First-principles data

tetragonal Al4 As3 In1 N2 (I-4m2)
functional: DFT-r2SCAN
lowest zone-centre optic mode frequency (negative when imaginary): 49.91 cm-1

tetragonal Ba1 Eu4 Na1 (P4/mmm)
functional: PET-OMat-S (machine-learned potential)
lowest zone-centre optic mode frequency (negative when imaginary): 26.35 cm-1